hybrid DFT (HSE06) run on chalcopyrite-type silver iron sulfide, copper atom occupying a silver lattice site (Cu_Ag), 1 in 16 (remark: doubtful: it includes the strain energy of another functional's geometry) finished: substitution energy = -0.2 eV
hybrid DFT (HSE06) run on Rb3NiO2 [P42/mnm, #136] finished: calculated band gap = 2.4 eV
PBEsol+DMFT run on TiVO4 [Pmc21, #26] finished: largest lasting moment of a d shell in the paramagnet = 0.962 μB, largest instantaneous moment of a d shell = 1.581 μB
SevenNet-l3i5 (machine-learned potential) run on Ba2Mg2As2O [I4/mmm] finished: volume = 25 Å³ per atom